Simulation summary

compound; symmetry; functional; result
orthorhombic MnCo5Ga6; Cmmm; DFT (PBEsol); calculated electronic band gap 0.00 eV
orthorhombic Al4GaNP4; Imm2; GFN1-xTB (tight binding); mean atomic volume 19.7 Å³/atom